Computed values

Formula	Symmetry	System	Method	Remark	Substitution energy [eV]
SrYAgSe₃	Cmcm	S incorporated on the Se sublattice (5-fold site), site fraction 1/18	PET-MAD-S 1.6 (machine-learned potential)	-	-0.20
Ti3SiGe2	P63/mmc	Ta substituting for Ti (next to 6 Ge), 1 in 18	PET-OMat-S (machine-learned potential)	-	0.79
Y₂CSe	P6₃/mmc	As incorporated on the C sublattice, site fraction 1/8	r2SCAN meta-GGA	-	-1.67
ilmenite-type zinc metagermanate	R3̄	Bi incorporated on the Zn sublattice, site fraction 1/8	r2SCAN+rVV10	-	4.49
CuAu-type NiPt	-	Mo incorporated on the Ni sublattice, site fraction 1/16	r2SCAN meta-GGA	-	-0.45
FePt₆Cu	P4/mmm	Zn incorporated on the Cu sublattice, site fraction 1/4	r2SCAN meta-GGA	doubtful: it includes the strain energy of another functional's geometry	-0.94
Al2PAs	C222	Te substituting for As (site 1 of 2), 1 in 12	GAM	doubtful: it includes the strain energy of another functional's geometry	1.38
Mg₂WRh₃	P4/mmm	Au incorporated on the Rh sublattice (next to 8 Mg and 4 Rh), site fraction 1/12	rev-vdW-DF2	doubtful: it includes the strain energy of another functional's geometry	-1.20
TiAu₂	I4/mmm	Lu incorporated on the Au sublattice, site fraction 1/18	optB88-vdW	doubtful: it includes the strain energy of another functional's geometry	0.86
YRu6As4	P-6m2	Ge substituting for As (9-fold site), 1 in 12	HSE06 hybrid DFT	-	0.40
CrB-type niobium monoboride	-	Ir incorporated on the Nb sublattice, site fraction 1/14	r2SCAN+SOC	doubtful: it includes the strain energy of another functional's geometry	2.00
Mn₂Co₂₁B₆	Fm3̄m	Al incorporated on the B sublattice, site fraction 1/6	r2SCAN+rVV10	doubtful: it includes the strain energy of another functional's geometry	2.23